{"formula": "CH2C(O)CHC(CH2)O* dissociation to CH2C(O)CHC(CH)O* + H* on the RuAl(110) surface exposing both Al and Ru", "xc": "rev-vdW-DF2", "remark": "this method missed its lab check", "activation barrier from the adsorbed reactant [eV]": 0.29}
{"formula": "reaction Mo((CH3)3CN)2Cl2* → Mo((CH3)3CN)Cl2* + (CH3)3CN* on Mo(110) precovered with 9.1 CO per nm²", "case": "A = 1.75 nm²", "xc": "optB88-vdW//rev-vdW-DF2", "remark": "the same calculation in rev-vdW-DF2 missed its lab check on clean surfaces' barriers; the surface itself rearranges; the layer rearranges into a higher form than its reference, and a lower one may exist; it may split as it lands; a ligand has nearly left the adsorbed molecule; the barrier may be far too high, as the path may not begin at the reactant's lowest pose; only an estimate, as no saddle converged", "activation barrier from the adsorbed reactant [eV]": 1.55}